DFT results

At the PBE level, orthorhombic Hg2Mg2SeTe3 in Pmm2, orthorhombic (lattice parameters set to Cd2Hg2SeTe3 values) shows a mean nearest-neighbour distance of 2.781 Å and a mean Mg-site bond distance (CN = 4) of 2.800 Å.

According to PET-OMAD-S (machine-learned potential), hexagonal Ti3C2Al in P63/mmc, hexagonal has a V/N of 12.4 Å3/atom.

At the PBEsol level, hexagonal titanium niobium aluminum carbide (TiNbAlC) in P-6m2, hexagonal (biaxial ε∥ = -0.5%, (0001) plane) shows a DOS near EF (about ±0.2 eV) of 0.342 states/eV per atom, a strain-induced change in total energy of 0.765 meV/atom and an average in-plane normal stress (+ tensile, − compressive) of -1.853 GPa.

At the PBEsol level, monoclinic VHfN2F2 in Pm, monoclinic (under +1.5% shear between [100] and [010]) shows a DOS near EF (about ±0.2 eV) of 0.414 states/eV per atom, a degree of spin polarisation around EF of 99.89 %, a largest local spin magnetic moment μ_spin of 0.763 μ_B, a strain-induced change in total energy of -0.521 meV/atom and a shear stress τ of -0.669 GPa.